Computed values

| crystal | symmetry | case | theory | remark | result | experimental value |
|---|---|---|---|---|---|---|
| Ir2NbTaLa | I-4m2, #119 | - | SCAN | doubtful: it includes the strain energy of another functional's geometry | formation enthalpy -0.76 eV/atom | - |
| Ga5CuHf | P4/mmm, #123 | - | PBEsol | - | lowest zone-centre optic mode frequency (negative when imaginary) 76.83 cm-1; basal-plane ρe-ph at 300 K 23.11 μΩ·cm; phonon-limited resistivity along the c axis at 300 K 25.06 μΩ·cm; e-ph coupling constant 0.731; electron mean free path (EMFP) at 300 K 5.053 nm | - |
| Al3ZnCa3Ge2 | P-62m, #189 | - | AM05 | - | formation enthalpy -0.45 eV/atom | - |
| Pd3CuSn2 | P4/mmm | - | r2SCAN | - | ρλ figure of merit for c-axis transport 11.76 10⁻¹⁶ Ω m² | - |
| Sn4CdO5 | I-4m2, #119 | same cell size and shape as CdZn4O5 | r2SCAN | without LO-TO splitting | highest optical phonon frequency at Γ 599 cm-1 | - |
| Mg2NiPd | Fm-3m | on the lattice of Mg2NiCu | PBEsol | - | calculated band gap Eg 0.00 eV | - |
| Hg2Cd3S2Te3 | Imm2, #44 | - | LDA | - | V/N 29.4 A^3/atom | - |
| magnesium selenate | Pmn21, #31 | - | PBEsol | - | formation enthalpy -1.45 eV/atom | MgSeO4 (phase not stated): formation enthalpy -968.04 kJ/mol (298 K) |